## In4GaP4Sb in Imm2
MACE-MPA-0 (machine-learned potential) results
arithmetic mean of the Voigt and Reuss shear moduli: 24.50 GPa
E_VRH: 64.74 GPa
VRH Poisson's ratio: 0.321
Vickers hardness predicted by an empirical model: 3.700 GPa
longitudinal acoustic velocity (polycrystalline average): 4.433 km/s
isotropic aggregate VS: 2.275 km/s

## Y2MgTe4 in R-3m, in the MgBi2Te4 lattice
r2SCAN+D3(BJ) results
arithmetic mean of the Voigt and Reuss shear moduli: 17.74 GPa
E_VRH: 44.08 GPa
elastic constant C11: 69.07 GPa
elastic constant C12: 18.17 GPa
elastic constant C13: 12.49 GPa

## NiW3Ti2 in C2
EAM (force field) results
remark: doubtful: the cell is unstable against strain in DFT
arithmetic mean of the Voigt and Reuss shear moduli: 33.58 GPa
E_VRH: 94.44 GPa
VRH Poisson's ratio: 0.406
longitudinal acoustic velocity (polycrystalline average): 4.173 km/s
isotropic aggregate VS: 1.660 km/s
Debye temperature (elastic): 222.1 K

## Mn3Sn2Se2 in R-3m
SevenNet-l3i5 (machine-learned potential) results
arithmetic mean of the Voigt and Reuss shear moduli: 30.04 GPa
E_VRH: 82.34 GPa
elastic constant C11: 173.5 GPa
elastic constant C12: 69.66 GPa
elastic constant C13: 73.03 GPa
elastic constant C33: 175.7 GPa

## Mo2Nb4Si3Ge in Cm
PET-OMat-S (machine-learned potential) results
arithmetic mean of the Voigt and Reuss shear moduli: 103.8 GPa
E_VRH: 264.3 GPa
largest normal-mode wavenumber at the simulation cell's Brillouin-zone center: 451.6 cm^-1
energy relative to the ordered Amm2 structure: 1.556 meV per atom
VRH Poisson's ratio: 0.273
longitudinal acoustic velocity (polycrystalline average): 6.623 km/s

## GdYbLi2F8 in I-4
SevenNet-0 (machine-learned potential) results
arithmetic mean of the Voigt and Reuss shear moduli: 23.48 GPa
E_VRH: 63.58 GPa
elastic constant C11: 103.9 GPa
elastic constant C12: 55.45 GPa
elastic constant C13: 56.80 GPa
elastic constant C33: 108.0 GPa

## MnCd3S3Se in Amm2
MACE-MPA-0+D3(BJ) (machine-learned potential) results
arithmetic mean of the Voigt and Reuss shear moduli: 12.00 GPa
E_VRH: 33.48 GPa
VRH Poisson's ratio: 0.395
longitudinal acoustic velocity (polycrystalline average): 3.833 km/s
isotropic aggregate VS: 1.596 km/s
Debye temperature (elastic): 183.8 K

## PdKCsSi2 in P-6m2
GGA-PBEsol results
arithmetic mean of the Voigt and Reuss shear moduli: 8.53 GPa
E_VRH: 22.44 GPa
VRH Poisson's ratio: 0.316

## AlCdCuS3 in Cm
SevenNet-l3i5 (machine-learned potential) results
arithmetic mean of the Voigt and Reuss shear moduli: 22.89 GPa
E_VRH: 61.40 GPa
VRH Poisson's ratio: 0.341
longitudinal acoustic velocity (polycrystalline average): 4.909 km/s
isotropic aggregate VS: 2.410 km/s
Debye temperature (elastic): 292.0 K

## Pd6Zn2B in Fm-3m
PET-MAD-S 1.6 (machine-learned potential) results
arithmetic mean of the Voigt and Reuss shear moduli: 57.72 GPa
E_VRH: 153.3 GPa
elastic constant C11: 215.4 GPa
elastic constant C12: 115.6 GPa
elastic constant C44: 63.62 GPa
VRH Poisson's ratio: 0.328

## BeSe (beryllium selenide) in P-3m1
r2SCAN+rVV10 results
arithmetic mean of the Voigt and Reuss shear moduli: 20.95 GPa
E_VRH: 52.70 GPa
elastic constant C11: 142.0 GPa
elastic constant C12: 38.07 GPa
elastic constant C13: 5.11 GPa

## ordered HgS0.75Se0.25 in P-4m2
GGA-PBEsol results
arithmetic mean of the Voigt and Reuss shear moduli: 14.95 GPa
E_VRH: 41.30 GPa
elastic constant C11: 84.36 GPa
elastic constant C12: 36.81 GPa
elastic constant C13: 52.43 GPa
elastic constant C33: 68.11 GPa

## AlScPAs in Cm
PET-OMat-S+D3(BJ) (machine-learned potential) results
arithmetic mean of the Voigt and Reuss shear moduli: 30.52 GPa
E_VRH: 75.65 GPa
VRH Poisson's ratio: 0.239
longitudinal acoustic velocity (polycrystalline average): 4.874 km/s
isotropic aggregate VS: 2.853 km/s
Debye temperature (elastic): 348.8 K

## ZnTe (zinc telluride) in R-3m
PET-OMAD-S+D3(BJ) (machine-learned potential) results
arithmetic mean of the Voigt and Reuss shear moduli: 21.10 GPa
E_VRH: 52.74 GPa
elastic constant C11: 85.29 GPa
elastic constant C12: 27.31 GPa
elastic constant C13: 14.19 GPa
elastic constant C33: 49.39 GPa
measured: ZnTe (F-43m): shear modulus = 23 GPa (polycrystal, 298 K), Young's modulus = 60 GPa (polycrystal, 298 K)

## Cu2LaAsP in Cmmm
PET-OMat-S (machine-learned potential) results
arithmetic mean of the Voigt and Reuss shear moduli: 34.40 GPa
E_VRH: 91.37 GPa
largest normal-mode wavenumber at the simulation cell's Brillouin-zone center: 273.1 cm^-1
energy relative to the ordered Cmcm structure: 0.834 meV per atom
VRH Poisson's ratio: 0.328
longitudinal acoustic velocity (polycrystalline average): 4.423 km/s

## HfTi3C3Si in R3m
MACE-MPA-0 (machine-learned potential) results
arithmetic mean of the Voigt and Reuss shear moduli: 117.9 GPa
E_VRH: 291.6 GPa
elastic constant C11: 384.0 GPa
elastic constant C12: 118.6 GPa
elastic constant C13: 98.70 GPa
elastic constant C33: 283.1 GPa